DFT results

Compound	Symmetry	System	Theory	Result
K5AuAs2	P63/mmc	holes	HSE06 + SOC	Seebeck coefficient α for a doping density of 1e+18/cm³ at 600 K 784 uV/K; Seebeck coefficient α for a doping density of 1e+19/cm³ at 600 K 587 uV/K; Seebeck coefficient α for a doping density of 1e+20/cm³ at 600 K 389 uV/K; Seebeck coefficient α for a doping density of 1e+21/cm³ at 600 K 187 uV/K
Zn₅Se₄S	R3m, no. 160	free carriers (electrons)	r2SCAN + SOC	Seebeck coefficient α for a doping density of 1e+18/cm³ at 600 K -338 uV/K; Seebeck coefficient α for a doping density of 1e+19/cm³ at 600 K -157 uV/K; Seebeck coefficient α for a doping density of 1e+20/cm³ at 600 K -46 uV/K
Bi2AsS2	C2/m	holes	HSE06 + SOC	Seebeck coefficient α for a doping density of 1e+18/cm³ at 600 K 5 uV/K; Seebeck coefficient α for a doping density of 1e+19/cm³ at 600 K 113 uV/K; Seebeck coefficient α for a doping density of 1e+20/cm³ at 600 K 85 uV/K
lithium hexafluorostannate	P4₂/mnm, no. 136	free carriers (electrons)	r2SCAN + SOC	Seebeck coefficient α for a doping density of 1e+18/cm³ at 600 K -554 uV/K; Seebeck coefficient α for a doping density of 1e+19/cm³ at 600 K -357 uV/K; Seebeck coefficient α for a doping density of 1e+20/cm³ at 600 K -172 uV/K; Seebeck coefficient α for a doping density of 1e+21/cm³ at 600 K -45 uV/K